[r2SCAN meta-GGA] low-density amorphous structure of InGaZnO4 at 4.75 grams per cubic centimetre, O atom (bonded to 1 In and 2 Zn; 3.76 Å from the defect) at an O vacancy (charge +2; the missing O was bonded to 2 Ga and 1 Zn; nearest metals Ga at 2.5 Å, Ga at 2.9 Å, Zn at 3.0 Å, Ga at 3.6 Å and In at 3.8 Å) (remark: not checked against measurements; a learned potential made the glass; without the cell's charged background, about 0.2 eV higher per unit of positive charge; with the core hole its sign may differ): initial-state O 1s binding-energy shift (relative to its element's mean in the defect-free film) = -0.59 eV, initial-state O 1s binding-energy shift (relative to the same atom without the defect) = 0.28 eV